Calculated properties

Nb6Fe8Ni8Si7 (space group Fm-3m) by PBE → enthalpy of formation -0.50 eV per atom
rhombohedral Ru$_{4}$Co$_{3}$ (space group R$\bar{3}$m) by r²SCAN (remark: doubtful: it includes the strain energy of another functional's geometry) → enthalpy of formation 0.25 eV per atom
tetragonal HfVO$_{4}$ (space group I$\bar{4}$m2), initially of Imm2 symmetry by PBEsol → enthalpy of formation -2.96 eV per atom
hexagonal Mg$_{2}$ZnO$_{3}$ (space group P6$_{3}$/mmc) by PBEsol → enthalpy of formation -2.27 eV per atom
cubic In$_{2}$Pb (space group Fd$\bar{3}$m) by PET-OMat-S (machine-learned potential) → enthalpy of formation 0.07 eV per atom
orthorhombic Hg$_{4}$CdTe$_{5}$ (space group Imm2) by vdW-DF-cx → enthalpy of formation -0.13 eV per atom
rhombohedral MgZn$_{3}$Se$_{4}$ (space group R$\bar{3}$m) by PBE+D3(BJ) (remark: doubtful: it includes the strain energy of another functional's geometry) → enthalpy of formation -0.61 eV per atom
orthorhombic NaCaAsO$_{4}$ (space group Pnma) by r²SCAN (remark: doubtful: it includes the strain energy of another functional's geometry) → enthalpy of formation -2.29 eV per atom
InGaAsSb (space group Pmm2) by PBE (remark: doubtful: it includes the strain energy of another functional's geometry) → enthalpy of formation -0.18 eV per atom
cubic Fe$_{2}$RuCd (space group Fm$\bar{3}$m) by SevenNet-l3i5 (machine-learned potential) → enthalpy of formation 0.34 eV per atom
orthorhombic Ca$_{3}$Sn$_{2}$O$_{7}$ (space group Cmcm) by r²SCAN → enthalpy of formation -2.61 eV per atom
RbTlO (space group P4/nmm) by SevenNet-l3i5+D3(BJ) (machine-learned potential) → enthalpy of formation -0.86 eV per atom
PtSi2C2Sn (space group P3m1) by PW91+SOC (remark: doubtful: it includes the strain energy of another functional's geometry) → enthalpy of formation -0.03 eV per atom
monoclinic silicon dioxide (SiO$_{2}$) (space group C2) by BLYP+D4 → enthalpy of formation -2.86 eV per atom; vs experiment: SiO2 (cristobalite): formation enthalpy = -909.5 kJ/mol (298 K, marked uncertain)
hexagonal BaFe$_{3}$Ni$_{6}$P$_{5}$ (space group P6$_{3}$/mmc) by PBE → enthalpy of formation -0.63 eV per atom
hexagonal SiSn (space group P6$_{3}$mc) by r²SCAN (remark: doubtful: it includes the strain energy of another functional's geometry) → enthalpy of formation 0.17 eV per atom
orthorhombic Ga$_{2}$Al$_{2}$SbPAs$_{2}$ (space group Ama2) by LDA (remark: doubtful: it includes the strain energy of another functional's geometry) → enthalpy of formation -0.32 eV per atom
tetragonal zirconium titanate (ZrTiO$_{4}$) (space group I$\bar{4}$m2) by PBE → enthalpy of formation -3.20 eV per atom; vs experiment: ZrTiO4 (Pbcn): formation enthalpy = -2024.1 kJ/mol (298 K)
trigonal Ti$_{4}$SSe$_{6}$Te (space group P3m1) by PBE+D3(BJ) → enthalpy of formation -1.10 eV per atom
TaNbMo2Ni12 (space group Pmm2) by MACE-MPA-0 (machine-learned potential) → enthalpy of formation -0.21 eV per atom
orthorhombic BiMnO$_{2}$S (space group Fmm2) by rev-vdW-DF2 → enthalpy of formation -0.99 eV per atom
ZrSiO4 (space group P-4m2) by SevenNet-0 (machine-learned potential) → enthalpy of formation -2.54 eV per atom; vs experiment: ZrSiO4 (zircon, I41/amd): formation enthalpy = -2033.4 kJ/mol
hexagonal ScMgGe (space group P6$_{3}$/mmc) by PET-OMAD-S (machine-learned potential) → enthalpy of formation -0.49 eV per atom
tetragonal BaPbZrHfO$_{6}$ (space group I$\bar{4}$) by PBE (remark: doubtful: it includes the strain energy of another functional's geometry) → enthalpy of formation -2.88 eV per atom
monoclinic MgCd$_{2}$ZnO$_{4}$ (space group Pm) by PBEsol → enthalpy of formation -1.55 eV per atom
trigonal LaYGa$_{2}$O$_{6}$ (space group P3m1) by PBEsol → enthalpy of formation -2.44 eV per atom
Ge$_{4}$NH$_{4}$I, two-dimensional (2D) nanosheet by revPBE (remark: doubtful: it includes the strain energy of another functional's geometry) → enthalpy of formation 0.31 eV per atom
trigonal PbGe$_{7}$ (space group P3m1) by PBE → enthalpy of formation 0.11 eV per atom
CaMg14Nb (space group P-6m2) by LDA → enthalpy of formation 0.09 eV per atom
Ti4AlN3 (space group P63/mmc) by PBE (remark: doubtful: it includes the strain energy of another functional's geometry) → enthalpy of formation -1.64 eV per atom
hexagonal HgZnSe$_{2}$ (space group P6$_{3}$mc) by LDA → enthalpy of formation -0.41 eV per atom
Sb3As5O12 (space group P1) by PBEsol+D3 (remark: doubtful: it includes the strain energy of another functional's geometry) → enthalpy of formation -1.25 eV per atom